Computed values

compound; case; functional; remark; elastic constant C11 [GPa]; elastic constant C12 [GPa]; elastic constant C13 [GPa]; elastic constant C33 [GPa]; elastic constant C44 [GPa]
La-substituted wurtzite GaN (4.17% cation-site substitution); zero external stress, random alloy modelled by one Ga46La2N48 SQS, no domain walls; HSE06; not checked against measurements; 336; 130; 101; 366; 90
wurtzite ZnO with Be on 25% of the cation sites; (0001) film at +3% biaxial strain, one quasi-random Zn36Be12O48 cell, single domain; r2SCAN; not checked against measurements; 217; 104; 104; 199; 58